Computed values

Calculations on a bilayer of GaSe-type GaInSe2 (Se-Ga-In-Se from the bottom) on SnSe2 midway between AbC AbbA and AbC BccB stacking (stacking order: bottom → top, anions: uppercase, in-plane lattices: strained to match) with HSE06-D3(BJ) on r2SCAN+rVV10 geometries (remark: not checked against measurements; sensitive to the layer spacing, which this method didn't relax) yield an energy relative to AbC AbbA stacking of 31.57 meV per unit cell.
Calculations on a bilayer of GaSe-type GaInS2 (S-In-Ga-S from the bottom) on SnS2 in AbC BccB stacking (sites lettered from the bottom, anions in capitals, strained to a common lattice) with r2SCAN+rVV10 (remark: not checked against measurements) yield an energy relative to AbC AbbA stacking of -3.13 meV per unit cell, an interlayer spacing d (between the facing atomic planes) of 3.084 angstrom, an electrostatic potential step Δφ across the slab (vacuum above minus below) of 438.6 mV, an interlayer shear mode of rigid layers of 16.6 cm⁻¹, an out-of-plane rigid-layer mode frequency of 30.8 cm⁻¹ and an areal density of electrons transferred from the bottom to the top layer of -0.42 ×10¹² cm⁻².